hexagonal molybdenum monophosphide, Ru incorporated on the Mo sublattice, 1 of 27 replaced by r2SCAN (remark: doubtful) => substitution energy 0.86 eV
In3NSb2 (space group I-4m2), Cd incorporated on the In sublattice (next to 4 Sb), 1 of 15 replaced by PET-OMat-S (machine-learned potential) => substitution energy 0.15 eV
skutterudite ThPt4Ge12, Zn incorporated on the Pt sublattice, 1 of 8 replaced by PBEsol => substitution energy 1.81 eV
Hf2Zr2N3 (space group Cm), S substituting for N (site 3 of 6), 1 in 18 by MACE-MPA-0 (machine-learned potential) => substitution energy 2.10 eV
Cu2C3S3 (space group P-1), Al substituting for C (site 1 of 3), 1 in 12 by LDA (remark: doubtful: it includes the strain energy of another functional's geometry) => substitution energy 0.22 eV
Zr4FeNi (space group I422), Cu incorporated on the Ni sublattice, 1 of 4 replaced by PBEsol => substitution energy 0.68 eV
TiTa2Nb5C4 (space group P3m1), Mn incorporated on the Ti sublattice, 1 of 4 replaced by PET-OMat-S (machine-learned potential) => substitution energy 1.26 eV
TaW3S3Se5 (space group P1), vanadium incorporated on the W sublattice (next to 1 S and 5 Se), 1 of 6 replaced by rVV10 => substitution energy -0.28 eV
TaSn2S4Se2 (space group P-3m1), Ga incorporated on the Sn sublattice, 1 of 8 replaced by r2SCAN+rVV10 => substitution energy 0.19 eV
Zr5InPb3 (space group P6_3/mcm), Cd incorporated on the In sublattice, 1 of 4 replaced by r2SCAN => substitution energy 0.45 eV
Ti2Ag (space group I4/mmm), Ca incorporated on the Ti sublattice, 1 of 18 replaced by PBEsol => substitution energy 1.61 eV
WPt8 (space group I4/mmm), Ag incorporated on the Pt sublattice (next to 10 Pt and 2 W), 1 of 24 replaced by r2SCAN+SOC (remark: doubtful: it includes the strain energy of another functional's geometry) => substitution energy 0.59 eV
CsRbMgSn (space group Amm2), Sb incorporated on the Sn sublattice (site 1 of 2), 1 of 8 replaced by r2SCAN+D3(BJ)-ATM (remark: doubtful) => substitution energy -0.82 eV
Sc5Pt4Sn (space group P4/mmm), Ti incorporated on the Sc sublattice (site 3 of 3), 1 of 20 replaced by PBEsol (remark: doubtful) => substitution energy 0.99 eV
MgZn2O3 (space group C222_1), Al incorporated on the Mg sublattice, 1 of 8 replaced by PBEsol => substitution energy -0.57 eV
MnPd14Cu (space group P4/mmm), Pt substituting for Pd (site 4 of 5), 1 in 28 by r2SCAN => substitution energy -0.18 eV
TaAu4 (space group C2/m), vanadium incorporated on the Ta sublattice, 1 of 6 replaced by HSE06 (remark: doubtful: it includes the strain energy of another functional's geometry) => substitution energy -1.65 eV
Al3AsSb2 (space group Pm), Si substituting for Al (site 4 of 6), 1 in 12 by rSCAN (remark: doubtful: it includes the strain energy of another functional's geometry) => substitution energy 1.86 eV
SbTeBr (space group P3m1), As incorporated on the Te sublattice, 1 of 9 replaced by r2SCAN+D3(BJ) (remark: doubtful) => substitution energy 0.94 eV
ordered Hf0.5Zr0.5V2 (space group F-43m), Ti incorporated on the Hf sublattice, 1 of 4 replaced by HSE06 (remark: doubtful: the cells may differ in a second way, such as a distortion that only some of them made, so their differences needn't come from the stated change) => substitution energy -0.11 eV
Y4Rh3Pt (space group P4/mmm), Al incorporated on the Pt sublattice, 1 of 4 replaced by r2SCAN => substitution energy 1.98 eV
InGa5S6 (space group P3m1), Al incorporated on the In sublattice, 1 of 4 replaced by MACE-MPA-0+D3(BJ) (machine-learned potential) => substitution energy -0.91 eV
RbNbOBr4 (space group C2), Sr incorporated on the Rb sublattice, 1 of 4 replaced by MACE-MPA-0+D3(BJ) (machine-learned potential) => substitution energy -2.00 eV
Ba3Sr3AgZn2 (space group P31m), Ga incorporated on the Zn sublattice, 1 of 6 replaced by r2SCAN => substitution energy -0.65 eV